Calculations on ordered TiSbTe0.5Se0.5 (Imm2) (under 1.5 GPa pressure) with HSE06 yield a computed E_gap of 0.00 eV. Calculations on GdNi2P2 (I4/mmm) (+1.6% uniaxial deformation along [100], cell otherwise fixed) with PBEsol+DMFT yield a largest long-lived d-shell local moment in the paramagnetic state of 0.035 Bohr magnetons, a max. instantaneous d moment of 0.969 Bohr magnetons and a quasiparticle mass enhancement of 1.150. With HSE06, we obtain for CuPd6 (R-3) a volume of 14.6 Å³ per atom. With r2SCAN, we obtain for Sc3Y2Ga2N7 (R3m) an average electron effective mass of 0.40 m₀. Calculations on Au3Hf8Ni (P4/mmm) with PET-OMat-S (machine-learned potential) yield a Hill shear modulus of 51.01 GPa, a VRH-averaged elastic modulus E of 135.1 GPa, a c11 of 199.5 GPa, a c12 of 71.06 GPa, a c13 of 111.2 GPa and a c33 of 167.6 GPa. With PBEsol+DMFT, we obtain for V3Rh3Co2 (Immm) (at 4 GPa) a largest long-lived d-shell local moment in the paramagnetic state of 0.627 Bohr magnetons, a max. instantaneous d moment of 1.933 Bohr magnetons and a quasiparticle mass enhancement of 1.462. Calculations on CoFeGa2Ir2Zr2 (P-4m2) with PBEsol yield a volume of 14.6 Å³ per atom. In experiments on B3Cr5 (I4/mcm), the band gap is 0 eV (metallic, no gap). With HISS, we obtain for B3Cr5 (I4/mcm) a computed E_gap of 0.00 eV. With HSE06, we obtain for BiTe (Fm-3m) (+0.75% biaxial strain in the (001) plane) a computed E_gap of 0.00 eV. With PET-OMat-S (machine-learned potential), we obtain for NSiY3 (Pm-3m) a longitudinal sound velocity v_l (polycrystalline) of 5.830 km s⁻¹, a transverse sound velocity v_t of the polycrystalline aggregate of 3.404 km s⁻¹ and a Debye characteristic temperature from elastic data of 409.6 K. With r2SCAN, we obtain for AlGaS4Zn (I-4) a unit cell dimension a of 5.303 angstrom, a c-axis length of 10.38 angstrom, a crystal density of 3.302 g/cm^3, an average distance from each atom to its closest neighbor of 2.276 angstrom, a minimum first-shell distance around Zn of 2.342 angstrom and a first-shell Zn bond distance (max.) of 2.342 angstrom. Calculations on O3PbZr (Pbam) with r2SCAN+rVV10 yield a computed E_g (direct) of 3.287 eV.